First-principles data

Ba1 Ca1 Cu1 O3 (space group C2/m, No. 12), at 300 K | r2SCAN | frequency at which the normalised accumulated lattice thermal conductivity reaches 50%: 60 cm⁻¹ | frequency at which the normalised accumulated lattice thermal conductivity reaches 90%: 218 cm⁻¹
K1 O12 P4 Pr1 (space group P21, No. 4) | r2SCAN (remark: signs depend on the cell's orientation) | piezoelectric charge coefficient d34: -3.0 pC/N | piezoelectric charge coefficient d36: -1.3 pC/N
BaLaCuTeS2 (space group Cmcm), holes | HSE06 + spin-orbit coupling | (S²σ/τ)_max at T = 300 K: 8.2 ×10¹⁰ W/(m K² s) | (S²σ/τ)_max at T = 600 K: 16 ×10¹⁰ W/(m K² s) | (S²σ/τ)_max at T = 900 K: 23 ×10¹⁰ W/(m K² s)
F8 Hf1 Sn2 (space group C2/m, No. 12) | r2SCAN+rVV10 | calculated lowest direct energy gap with spin–orbit effects: 4.60 eV
Al2 B2 Ba1 O7 (space group R32, No. 155) | r2SCAN (remark: without LO-TO splitting) | highest phonon wavenumber at q = 0 (without LO–TO splitting): 1294 cm⁻¹
Pd1 Ru1 Sb2 Zr2 (space group I-42d, No. 122) | r2SCAN | Zr phonon band center: 174 cm⁻¹ | Ru phonon band center: 178 cm⁻¹ | Pd phonon band center: 149 cm⁻¹ | Sb phonon band center: 147 cm⁻¹
Ca2(PO4)Cl (space group Pbcm) | r2SCAN | high-frequency dielectric constant ε∞: 2.86 | ε_ionic: 5.78 | optical refractive index: 1.69 | birefringence: 0.019 | reflectance in the transparent region below the gap: 0.066 | high-frequency polarizability α∞: 10.6 Å³ per formula unit [measured: refractive index = 1.663 (at 589 nm, middle principal value)]
As3 In5 Se3 (space group Pmm2, No. 25), hole transport | r2SCAN + spin-orbit coupling (remark: The undoped crystal's own electrons and holes change the coefficient by 10 μV/K or more up to 10¹⁹ per cm³ at 600 K and up to 10¹⁹ at 900 K, and the second set's often at heavier doping and lower temperature too. Those values, of which some even have their sign reversed, hang on the gap, and on giving electrons and holes the same relaxation time. r2SCAN usually makes a gap too narrow. HSE06 gives these bands a gap of 0.85 eV) | thermopower at 300 K for a doping level of 1e+18 cm⁻³: 540 uV/K | thermopower at 300 K for a doping level of 1e+19 cm⁻³: 342 uV/K | thermopower at 300 K for a doping level of 1e+20 cm⁻³: 150 uV/K | thermopower at 300 K for a doping level of 1e+21 cm⁻³: 33 uV/K
Ag2 Si1 Te3 (space group Cmc21, No. 36) | r2SCAN+rVV10 and r2SCAN | Raman shift Δν̃ of the most intense peak: 135 cm⁻¹ | integrated intensity of the strongest Raman line as a percentage of the total: 23 | absolute Raman efficiency of the dominant peak: 8700 ×10⁻⁹ per cm per sr | sum of the scattering efficiencies of all Raman lines: 38000 ×10⁻⁹ per cm per sr | average electronic dielectric constant: 10.17
MgSc2HfS6 (space group R3), holes | r2SCAN + spin-orbit coupling | thermopower at 600 K for a doping level of 1e+18 cm⁻³: 621 uV/K | thermopower at 600 K for a doping level of 1e+19 cm⁻³: 425 uV/K | thermopower at 600 K for a doping level of 1e+20 cm⁻³: 244 uV/K | thermopower at 600 K for a doping level of 1e+21 cm⁻³: 114 uV/K
Nb4 O11 Sr1 (space group P6322, No. 182) | r2SCAN (remark: signs depend on the cell's orientation) | r41: -2.67 pm/V
In3 Zr1 (space group I4/mmm, No. 139) | r2SCAN | energy of the highest-frequency phonon mode: 24 meV